Calculated properties

Q: What does r2SCAN meta-GGA give for Ba2ScO3Br (P4/nmm)?
A: The electrons per atom (filled shells, Br 4p) is 5.7 and the band centre from the valence band top (filled shells, Br 4p) is -1.91 eV.

Task: estimate the r2SCAN meta-GGA result for Ga12PdSc4 (Im-3m, cubic).
Answer: electrons per atom (filled shells, Ga 4p) 2.2 and band centre from the Fermi level (filled shells, Ga 4p) -3.90 eV

Q: What does r2SCAN+rVV10 give for ZrU2Rb2Se6 (C2/m, monoclinic)?
A: The electrons per atom (filled shells, Se 4p) is 4.6 and the band centre from the Fermi level (filled shells, Se 4p) is -3.46 eV.

Q: What does r2SCAN+rVV10 give for CdKRbI4 (P2_1/m, monoclinic)?
A: The electrons per atom (filled shells, I 5p) is 5.6 and the band centre from the valence band top (filled shells, I 5p) is -1.14 eV.

Q: What does r2SCAN meta-GGA give for Cu2S3O12 (R-3, rhombohedral)?
A: The electrons per atom (filled shells, Cu 3d) is 8.9, the band centre from the valence band top (filled shells, Cu 3d) is -3.23 eV, the electrons per atom (filled shells, S 3p) is 1.2, the band centre from the valence band top (filled shells, S 3p) is -6.20 eV, the electrons per atom (filled shells, O 2p) is 4.9 and the band centre from the valence band top (filled shells, O 2p) is -3.06 eV.

Q: What does r2SCAN+rVV10 give for C13H9ClOS (P2_1, monoclinic)?
A: The electrons per atom (filled shells, S 3p) is 3.7, the band centre from the valence band top (filled shells, S 3p) is -3.56 eV, the electrons per atom (filled shells, Cl 3p) is 5.1 and the band centre from the valence band top (filled shells, Cl 3p) is -3.30 eV.

Q: What does r2SCAN+rVV10 give for TlBiS2 (R-3m)?
A: The electrons per atom (filled shells, S 3p) is 4.7 and the band centre from the valence band top (filled shells, S 3p) is -2.73 eV.

Task: estimate the r2SCAN+rVV10 result for La4CaSe5 (I4/m, tetragonal).
Answer: electrons per atom (filled shells, La 5d) 2.2, electrons per atom (filled shells, La 4f) 0.2, band centre from the Fermi level (filled shells, La 4f) -2.47 eV, electrons per atom (filled shells, Se 4p) 4.6 and band centre from the Fermi level (filled shells, Se 4p) -4.42 eV

Q: What does r2SCAN meta-GGA give for CuMoC2O4NH5 (P-1, triclinic)?
A: The electrons per atom (filled shells, N 2p) is 3.8, the band centre from the valence band top (filled shells, N 2p) is -5.72 eV, the electrons per atom (filled shells, H 1s) is 0.6, the band centre from the valence band top (filled shells, H 1s) is -5.65 eV, the electrons per atom (filled shells, Cu 3d) is 9.2 and the band centre from the valence band top (filled shells, Cu 3d) is -1.92 eV.

Q: What does r2SCAN+rVV10 give for TlKSe (P2_1/m, monoclinic)?
A: The electrons per atom (filled shells, K 3p) is 6.0, the band centre from the valence band top (filled shells, K 3p) is -13.98 eV, the electrons per atom (filled shells, Tl 6s) is 1.8, the band centre from the valence band top (filled shells, Tl 6s) is -4.92 eV, the electrons per atom (filled shells, Tl 6p) is 1.2 and the electrons per atom (filled shells, Se 4p) is 4.9.

Q: What does r2SCAN meta-GGA give for Pt5Ni5V2 (C2/m, monoclinic)?
A: The electrons per atom (filled shells, V 3d) is 3.8, the band centre from the Fermi level (filled shells, V 3d) is -2.69 eV, the electrons per atom (filled shells, Ni 3d) is 8.8, the band centre from the Fermi level (filled shells, Ni 3d) is -1.95 eV, the electrons per atom (filled shells, Pt 5d) is 8.9 and the band centre from the Fermi level (filled shells, Pt 5d) is -4.23 eV.

Task: estimate the r2SCAN+U result for CrTl2F5 (P4/mmm, tetragonal).
Answer: electrons per atom (filled shells, F 2p) 5.6 and band centre from the valence band top (filled shells, F 2p) -3.73 eV

Q: What does r2SCAN meta-GGA give for Ca2AlRuO6 (C2/m)?
A: The electrons per atom (filled shells, Al 3p) is 0.6, the band centre from the valence band top (filled shells, Al 3p) is -4.86 eV, the electrons per atom (filled shells, Ru 4d) is 5.6, the band centre from the valence band top (filled shells, Ru 4d) is -4.38 eV, the electrons per atom (filled shells, O 2p) is 5.1 and the band centre from the valence band top (filled shells, O 2p) is -3.01 eV.

Task: estimate the r2SCAN+U result for BaCu4TiO17P4 (P42_12, tetragonal).
Answer: electrons per atom (filled shells, P 3p) 1.0, band centre from the valence band top (filled shells, P 3p) -5.30 eV, electrons per atom (filled shells, O 2p) 5.1 and band centre from the valence band top (filled shells, O 2p) -2.99 eV

Task: estimate the r2SCAN meta-GGA result for Sr2Pt6BAs (I4mm).
Answer: electrons per atom (filled shells, As 4p) 3.6 and band centre from the Fermi level (filled shells, As 4p) -5.36 eV

Task: estimate the r2SCAN meta-GGA result for ThSe2O6 (P2_1/c, monoclinic).
Answer: electrons per atom (filled shells, O 2p) 4.8 and band centre from the valence band top (filled shells, O 2p) -2.55 eV